Task: estimate the DFT (r2SCAN) result for hexagonal In1 N3 Ti4 (space group P63/mmc, No. 194).
Answer: current spin polarization P (majority minus minority) 0.00 %, minimum plasma frequency over all directions 1.64 eV, plasma frequency maximized over polarization directions 1.91 eV, ρλ figure of merit 45.4 10⁻¹⁶ Ω m², ρλ figure of merit along the optimum axis 36.9 10⁻¹⁶ Ω m² and ρλ figure of merit along the least favorable axis 51.3 10⁻¹⁶ Ω m²

Task: estimate the DFT (r2SCAN) result for monoclinic Ga1 Ir1 La2 (space group P21/m, No. 11).
Answer: current spin polarization P (majority minus minority) 0.00 %, minimum plasma frequency over all directions 2.72 eV, plasma frequency maximized over polarization directions 3.90 eV, ρλ figure of merit 18.4 10⁻¹⁶ Ω m², ρλ figure of merit along the optimum axis 13.5 10⁻¹⁶ Ω m² and ρλ figure of merit along the least favorable axis 23.7 10⁻¹⁶ Ω m²

Task: estimate the r2SCAN+rVV10 result for orthorhombic Ag1 Bi3 (space group Imm2, No. 44).
Answer: current spin polarization P (majority minus minority) 0.00 %, root-mean-square Fermi speed ⟨v_F²⟩^(1/2) 9.45 10⁵ m/s, minimum plasma frequency over all directions 4.88 eV, ρλ figure of merit 14.1 10⁻¹⁶ Ω m², ρλ figure of merit along the optimum axis 10.3 10⁻¹⁶ Ω m² and ρλ figure of merit along the least favorable axis 19.7 10⁻¹⁶ Ω m²

Q: What does DFT (r2SCAN) give for cubic Te1 V3 (space group Pm-3n, No. 223)?
A: The current spin polarization P (majority minus minority) is 0.00 %, the minimum plasma frequency over all directions is 3.80 eV, the plasma frequency maximized over polarization directions is 3.80 eV, the ρλ figure of merit is 12.6 10⁻¹⁶ Ω m², the ρλ figure of merit along the optimum axis is 12.6 10⁻¹⁶ Ω m² and the ρλ figure of merit along the least favorable axis is 12.6 10⁻¹⁶ Ω m².

Q: What does DFT (r2SCAN) give for cubic Au1 In1 (space group Pm-3m, No. 221)?
A: The current spin polarization P (majority minus minority) is 0.00 %, the minimum plasma frequency over all directions is 9.48 eV, the plasma frequency maximized over polarization directions is 9.48 eV, the ρλ figure of merit is 7.9 10⁻¹⁶ Ω m², the ρλ figure of merit along the optimum axis is 7.9 10⁻¹⁶ Ω m² and the ρλ figure of merit along the least favorable axis is 7.9 10⁻¹⁶ Ω m².

Q: What does DFT (r2SCAN) give for Mg2Cu3Si (space group P63/mmc)?
A: The current spin polarization P (majority minus minority) is 0.00 %, the minimum plasma frequency over all directions is 4.58 eV, the plasma frequency maximized over polarization directions is 6.57 eV, the ρλ figure of merit is 15.0 10⁻¹⁶ Ω m², the ρλ figure of merit along the optimum axis is 9.7 10⁻¹⁶ Ω m² and the ρλ figure of merit along the least favorable axis is 20.6 10⁻¹⁶ Ω m².

Q: What does DFT (r2SCAN) give for orthorhombic Ni1 Sn1 Sr1 (space group Pnma, No. 62)?
A: The current spin polarization P (majority minus minority) is 0.00 %, the minimum plasma frequency over all directions is 2.92 eV, the plasma frequency maximized over polarization directions is 3.49 eV, the ρλ figure of merit is 20.9 10⁻¹⁶ Ω m², the ρλ figure of merit along the optimum axis is 18.2 10⁻¹⁶ Ω m² and the ρλ figure of merit along the least favorable axis is 23.2 10⁻¹⁶ Ω m².

Q: What does DFT (r2SCAN) give for tetragonal Al8 Co1 Y2 (space group P4/mmm, No. 123)?
A: The current spin polarization P (majority minus minority) is 0.00 %, the minimum plasma frequency over all directions is 2.74 eV, the plasma frequency maximized over polarization directions is 5.16 eV, the ρλ figure of merit is 17.7 10⁻¹⁶ Ω m², the ρλ figure of merit along the optimum axis is 13.8 10⁻¹⁶ Ω m² and the ρλ figure of merit along the least favorable axis is 40.3 10⁻¹⁶ Ω m².

Task: estimate the DFT (r2SCAN) result for tetragonal Ba2 O4 Ta1 (space group I4/mmm, No. 139).
Answer: current spin polarization P (majority minus minority) 0.00 %, minimum plasma frequency over all directions 2.38 eV, plasma frequency maximized over polarization directions 3.72 eV, ρλ figure of merit 22.8 10⁻¹⁶ Ω m², ρλ figure of merit along the optimum axis 19.3 10⁻¹⁶ Ω m² and ρλ figure of merit along the least favorable axis 35.1 10⁻¹⁶ Ω m²

Task: estimate the DFT (r2SCAN) result for rhombohedral Al4 Zn1 (space group R-3m, No. 166).
Answer: current spin polarization P (majority minus minority) 0.00 %, minimum plasma frequency over all directions 10.49 eV, plasma frequency maximized over polarization directions 10.68 eV, ρλ figure of merit 6.4 10⁻¹⁶ Ω m², ρλ figure of merit along the optimum axis 6.3 10⁻¹⁶ Ω m² and ρλ figure of merit along the least favorable axis 6.7 10⁻¹⁶ Ω m²

Q: What does DFT (r2SCAN) give for Heusler ScCu2Al?
A: The current spin polarization P (majority minus minority) is 0.00 %, the minimum plasma frequency over all directions is 5.16 eV, the plasma frequency maximized over polarization directions is 5.16 eV, the ρλ figure of merit is 12.4 10⁻¹⁶ Ω m², the ρλ figure of merit along the optimum axis is 12.4 10⁻¹⁶ Ω m² and the ρλ figure of merit along the least favorable axis is 12.4 10⁻¹⁶ Ω m².

Q: What does DFT (r2SCAN) give for orthorhombic Al1 Pt2 (space group Pmma, No. 51)?
A: The current spin polarization P (majority minus minority) is 0.00 %, the minimum plasma frequency over all directions is 1.67 eV, the plasma frequency maximized over polarization directions is 2.10 eV, the ρλ figure of merit is 50.2 10⁻¹⁶ Ω m², the ρλ figure of merit along the optimum axis is 40.6 10⁻¹⁶ Ω m² and the ρλ figure of merit along the least favorable axis is 67.9 10⁻¹⁶ Ω m².

Q: What does r2SCAN+rVV10 give for trigonal Li1 Sb4 Te7 (space group P3m1, No. 156)?
A: The current spin polarization P (majority minus minority) is 0.00 %, the root-mean-square Fermi speed ⟨v_F²⟩^(1/2) is 2.47 10⁵ m/s, the minimum plasma frequency over all directions is 1.07 eV, the ρλ figure of merit is 59.7 10⁻¹⁶ Ω m², the ρλ figure of merit along the optimum axis is 49.8 10⁻¹⁶ Ω m² and the ρλ figure of merit along the least favorable axis is 98.5 10⁻¹⁶ Ω m².

Task: estimate the DFT (r2SCAN) result for cubic Pt1 Si1 (space group P213, No. 198).
Answer: current spin polarization P (majority minus minority) 0.00 %, minimum plasma frequency over all directions 1.14 eV, plasma frequency maximized over polarization directions 1.14 eV, ρλ figure of merit 112.2 10⁻¹⁶ Ω m², ρλ figure of merit along the optimum axis 112.2 10⁻¹⁶ Ω m² and ρλ figure of merit along the least favorable axis 112.2 10⁻¹⁶ Ω m²

Task: estimate the r2SCAN+rVV10 result for PdSn2 (space group I41/acd).
Answer: current spin polarization P (majority minus minority) 0.00 %, root-mean-square Fermi speed ⟨v_F²⟩^(1/2) 7.95 10⁵ m/s, minimum plasma frequency over all directions 3.76 eV, ρλ figure of merit 16.8 10⁻¹⁶ Ω m², ρλ figure of merit along the optimum axis 14.2 10⁻¹⁶ Ω m² and ρλ figure of merit along the least favorable axis 26.4 10⁻¹⁶ Ω m²

Task: estimate the DFT (r2SCAN) result for rhombohedral S1 Sb1 Sc2 (space group R-3m, No. 166).
Answer: current spin polarization P (majority minus minority) 0.00 %, minimum plasma frequency over all directions 3.04 eV, plasma frequency maximized over polarization directions 4.23 eV, ρλ figure of merit 17.2 10⁻¹⁶ Ω m², ρλ figure of merit along the optimum axis 14.5 10⁻¹⁶ Ω m² and ρλ figure of merit along the least favorable axis 27.1 10⁻¹⁶ Ω m²